Computed values

| Formula | System | Functional | Remark | Binding energy relative to the free atom (positive = bound) [eV] |
|---|---|---|---|---|
| single Ru adatom on Ru(0001), with a quarter layer of O in hcp hollows (2×2) | including reactive configurations with the surface | PBEsol | the same calculation in r2SCAN+rVV10 missed its lab check; it reacts with the surface, and a lower structure may well be missing | 5.09 |
| a single Al adatom on Cu(111) | unreacted with the surface | RPBE | the same calculation in r2SCAN+rVV10 missed its lab check | 2.64 |
| single Ir adatom on α-cristobalite SiO2(101) with 4.9 NH2 per nm² | adsorbed without reacting with the surface | HSE06+D3(BJ)//r2SCAN+rVV10 | the same calculation in r2SCAN+rVV10 missed its lab check; the surface is metastable, as it has a lower form | 2.88 |
| single Fe adatom supported on a WSe₂ monolayer sheet | adsorbed without reacting with the surface | r2SCAN+rVV10 | this method missed its lab check | 1.28 |
| single Mo adatom on bare W-terminated WC(0001) | adsorbed without reacting with the surface | RPBE | the same calculation in r2SCAN+rVV10 missed its lab check | 4.38 |
| single Ir atom adsorbed on Si(111) with a monolayer of H (one atop each top-layer Si atom) | including reactive configurations with the surface | rev-vdW-DF2 | the same calculation in r2SCAN+rVV10 missed its lab check; it reacts with the surface, and a lower structure may well be missing | 5.35 |
| a single W adatom on TiN(111), with a full layer of NH in the places of the next N | unreacted with the surface | PBEsol | the same calculation in r2SCAN+rVV10 missed its lab check; rests on an intact structure that is metastable against reacting with the surface; an idealized termination | 5.48 |
| single Co adatom supported on a WS₂ monolayer sheet | adsorbed without reacting with the surface | rev-vdW-DF2 | the same calculation in r2SCAN+rVV10 missed its lab check | 2.50 |